First-principles data

## MoCl$_6$⁻(g) → MoCl$_5$(g) + Cl⁻(g)
ωB97M-V//ωB97X-D3(BJ) results
remark: not checked against measurements; far from the other functionals
E$_{diss}$ at 0 K: 2.47 eV

## bond cleavage in gaseous TiCl(OH)⁻ yielding Ti(OH)⁻ and a neutral Cl atom
ωB97M-V//ωB97X-D3(BJ) results
remark: not checked against measurements
E$_{diss}$ at 0 K: 5.31 eV

## the gas-phase dissociation MgCl(OSiMe3)⁻ → MgCl⁻ + OSiMe3
ωB97M-V//ωB97X-D3(BJ) results
remark: not checked against measurements
E$_{diss}$ at 0 K: 4.10 eV

## dissociation of gaseous ReI$_4$⁺ into ReI$_3$ and I⁺
ωB97M-V//ωB97X-D3(BJ) results
remark: not checked against measurements; includes a large, rough spin-orbit shift
E$_{diss}$ at 0 K: 4.64 eV

## bond cleavage in gaseous InHI⁻ yielding InH⁻ and a neutral I atom
ωB97M-V//ωB97X-D3(BJ) results
remark: not checked against measurements
E$_{diss}$ at 0 K: 3.61 eV

## dissociation of gaseous MoOF$_3$⁺ into MoF$_3$ and O⁺
ωB97M-V//ωB97X-D3(BJ) results
remark: not checked against measurements
E$_{diss}$ at 0 K: 10.35 eV

## the gas-phase dissociation TiCl3(OCH2CF3)⁺ (rearranged) → TiCl3 + OCH2CF3⁺ (rearranged)
ωB97M-V//ωB97X-D3(BJ) results
remark: not checked against measurements
E$_{diss}$ at 0 K: 0.88 eV

## the gas-phase dissociation SiMeCl⁻ → SiMe⁻ + Cl
ωB97M-V//ωB97X-D3(BJ) results
remark: not checked against measurements
E$_{diss}$ at 0 K: 4.66 eV

## the gas-phase dissociation PMe2(NCO)⁺ → PMe(NCO)⁺ + CH3
ωB97M-V//ωB97X-D3(BJ) results
remark: not checked against measurements
E$_{diss}$ at 0 K: 2.58 eV

## the gas-phase dissociation InMe2(SiMe3)⁻ → InMe(SiMe3) + CH3⁻
ωB97M-V//ωB97X-D3(BJ) results
remark: not checked against measurements
E$_{diss}$ at 0 K: 3.08 eV

## Cl-atom loss from the weakly bound gas-phase complex GaCl$_2$(PH$_3$)⁻ to give GaCl(PH$_3$)⁻
ωB97M-V//ωB97X-D3(BJ) results
remark: not checked against measurements
E$_{diss}$ at 0 K: 4.93 eV

## dissociation of gaseous MoH(CO)$_5$⁻ into MoH(CO)$_4$⁻ and CO
ωB97M-V//ωB97X-D3(BJ) results
remark: not checked against measurements
E$_{diss}$ at 0 K: 1.55 eV